Computed values

ordered Hg0.5Zn0.5Te (P63mc) by GGA-PBEsol -> Hill shear modulus 16.90 GPa, isotropic Young's modulus in the Voigt–Reuss–Hill (VRH) scheme 45.00 GPa, c11 66.54 GPa, c12 35.58 GPa, c13 29.03 GPa, c33 80.39 GPa
titanium platinum sulfide (Ti2PtS6) (P-3m1), keeping the Hf2PtS6 lattice by r2SCAN+D3(BJ) (remark: doubtful: a control may not isolate what it is meant to, or may not be quite as described) -> Hill shear modulus 23.80 GPa, isotropic Young's modulus in the Voigt–Reuss–Hill (VRH) scheme 54.74 GPa, c11 129.7 GPa, c12 22.06 GPa, c13 3.28 GPa, c33 17.29 GPa
hcp Ni (P63/mmc) by SevenNet-0 (machine-learned potential) -> Hill shear modulus 85.51 GPa, isotropic Young's modulus in the Voigt–Reuss–Hill (VRH) scheme 226.6 GPa, c11 344.2 GPa, c12 174.2 GPa, c13 130.4 GPa, c33 384.0 GPa [lab value: Ni (Fm-3m): shear modulus 80 GPa, Young's modulus 214 GPa (cold drawn)]
intermetallic MoAu3 (Pmmn) by SevenNet-0 (machine-learned potential) (remark: doubtful: it relaxed to a cell whose proportions differ from the given one's by over 8%) -> Hill shear modulus 18.07 GPa, isotropic Young's modulus in the Voigt–Reuss–Hill (VRH) scheme 51.91 GPa, Poisson's ratio from the Hill-averaged bulk and shear moduli 0.436, polycrystalline longitudinal sound velocity 3.166 km s⁻¹, aggregate shear-wave velocity VS 1.064 km s⁻¹, ΘD (elastic) 137.8 K
Ca2Mo2NO5 (P4/mmm) by MACE-MPA-0 (machine-learned potential) -> Hill shear modulus 59.98 GPa, isotropic Young's modulus in the Voigt–Reuss–Hill (VRH) scheme 160.0 GPa, c11 235.8 GPa, c12 118.6 GPa, c13 108.8 GPa, c33 310.5 GPa
ScNi2B2C (I4/mmm) by PET-OMat-S (machine-learned potential) -> Hill shear modulus 71.24 GPa, isotropic Young's modulus in the Voigt–Reuss–Hill (VRH) scheme 190.1 GPa, c11 272.0 GPa, c12 156.7 GPa, c13 131.1 GPa, c33 339.7 GPa
ordered Sr0.2Ca0.8O (C2/m) by MACE-MPA-0 (machine-learned potential) -> Hill shear modulus 71.37 GPa, isotropic Young's modulus in the Voigt–Reuss–Hill (VRH) scheme 173.8 GPa, Poisson's ratio from the Hill-averaged bulk and shear moduli 0.218, polycrystalline longitudinal sound velocity 7.333 km s⁻¹, aggregate shear-wave velocity VS 4.406 km s⁻¹, ΘD (elastic) 590.8 K
Ca2CoNi3 (C2/m), on the lattice of Ca2CoPt3 by PET-OMat-S (machine-learned potential) -> Hill shear modulus 24.75 GPa, isotropic Young's modulus in the Voigt–Reuss–Hill (VRH) scheme 62.27 GPa, Poisson's ratio from the Hill-averaged bulk and shear moduli 0.258, polycrystalline longitudinal sound velocity 3.954 km s⁻¹, aggregate shear-wave velocity VS 2.258 km s⁻¹, ΘD (elastic) 285.2 K